First-principles data

stannite Cu2HgGeTe4 (100) surface, 15.3 Å slab by DFT (r2SCAN) → nearest-neighbor distance averaged over all atoms 2.629 angstrom, slab thickness between the outermost nuclei 15.89 angstrom, shortest interatomic distance d_min 2.487 angstrom
hexagonal UPdSn (10-10) surface (space group #194), 12.8 Å slab by DFT-PBEsol → nearest-neighbor distance averaged over all atoms 2.795 angstrom, slab thickness between the outermost nuclei 11.44 angstrom, shortest interatomic distance d_min 2.679 angstrom
monoclinic Ni7Al3 (010) surface (space group #12), 7.3 Å slab by DFT (r2SCAN) → nearest-neighbor distance averaged over all atoms 2.391 angstrom, slab thickness between the outermost nuclei 5.618 angstrom, shortest interatomic distance d_min 2.333 angstrom
rhombohedral silver aluminium sulfide (AgAlS2) (space group #166), (10-10)-oriented surface, 10.1 Å slab by DFT (r2SCAN) → nearest-neighbor distance averaged over all atoms 2.356 angstrom, slab thickness between the outermost nuclei 9.400 angstrom, shortest interatomic distance d_min 2.229 angstrom
Sc3HfPd4 (space group R-3m), (11-20) surface, 4.6 Å film by DFT (r2SCAN) → nearest-neighbor distance averaged over all atoms 2.651 angstrom, slab thickness between the outermost nuclei 2.489 angstrom, shortest interatomic distance d_min 2.624 angstrom
BaPt4Si4 (space group I4/m), (001) surface, 6.9 Å film by DFT (r2SCAN) → nearest-neighbor distance averaged over all atoms 2.473 angstrom, slab thickness between the outermost nuclei 5.522 angstrom, shortest interatomic distance d_min 2.340 angstrom
monoclinic W4Mo2C3 (010) surface (space group #8), 9.0 Å slab by DFT (r2SCAN) → nearest-neighbor distance averaged over all atoms 2.061 angstrom, slab thickness between the outermost nuclei 7.646 angstrom, shortest interatomic distance d_min 1.993 angstrom
orthorhombic Ag2SnS2Se (100) surface (space group #36), 6.1 Å slab by hybrid DFT (HSE06) → nearest-neighbor distance averaged over all atoms 2.410 angstrom, slab thickness between the outermost nuclei 4.206 angstrom, shortest interatomic distance d_min 2.380 angstrom
trigonal V2W (10-10) surface (space group #164), 11.0 Å slab by DFT (r2SCAN) → nearest-neighbor distance averaged over all atoms 2.488 angstrom, slab thickness between the outermost nuclei 9.472 angstrom, shortest interatomic distance d_min 2.363 angstrom
Rh2Ni3, (0001) surface slab, film thickness ~10 Å, {111}-oriented with respect to the parent cubic axes, Pt in place of the outermost Ni by DFT-PBEsol → nearest-neighbor distance averaged over all atoms 2.543 angstrom, out-of-plane distance between the outermost atoms 8.727 angstrom, first-neighbor distance from a substitutional site to the film's host atoms 2.778 angstrom
UBC (space group Cmcm), (100) surface, 5.4 Å film by DFT (r2SCAN) → nearest-neighbor distance averaged over all atoms 1.808 angstrom, slab thickness between the outermost nuclei 3.351 angstrom, shortest interatomic distance d_min 1.589 angstrom
rhombohedral Na3LaCl6 (11-20) surface (space group #148), 3.5 Å slab by hybrid DFT (HSE06) → nearest-neighbor distance averaged over all atoms 2.704 angstrom, slab thickness between the outermost nuclei 4.297 angstrom, shortest interatomic distance d_min 2.685 angstrom
orthorhombic Mg3In2Ga (010) surface (space group #65), 6.8 Å slab by DFT (r2SCAN) → nearest-neighbor distance averaged over all atoms 3.044 angstrom, slab thickness between the outermost nuclei 4.826 angstrom, shortest interatomic distance d_min 2.995 angstrom
monoclinic La2NiAgZn (010) surface (space group #11), 4.5 Å slab by DFT (r2SCAN) → nearest-neighbor distance averaged over all atoms 2.527 angstrom, slab thickness between the outermost nuclei 2.403 angstrom, shortest interatomic distance d_min 2.339 angstrom
rhombohedral ScFe6Ge4 (0001) surface (space group #166), 13.1 Å slab by DFT (r2SCAN) (remark: not the ground state) → nearest-neighbor distance averaged over all atoms 2.535 angstrom, slab thickness between the outermost nuclei 12.27 angstrom, shortest interatomic distance d_min 2.483 angstrom
monoclinic TiCu3O4 (010) surface (space group #8), 7.3 Å slab by DFT (r2SCAN) → nearest-neighbor distance averaged over all atoms 1.813 angstrom, slab thickness between the outermost nuclei 7.235 angstrom, shortest interatomic distance d_min 1.752 angstrom